Compound, Symmetry, System, Method, Remark, Result
NaLaPb2O6, #38, -, PBEsol, -, E_f -1.6 eV per atom
Hf2ZrTiO8, #25, at 10 GPa, SevenNet-0 (machine-learned potential), -, V/N 10 A^3/atom
CuIn2Al3O8, #8, -0.8% biaxial strain in the (001) plane, PBE, -, maximum site-projected spin moment 0.080 Bohr magnetons; strain energy E_s 1.108 meV/atom; average in-plane stress (tensile positive) -1.937 GPa
TiSiC2, #156, -, PBEsol, doubtful, electron effective mass m* 0.77 m_0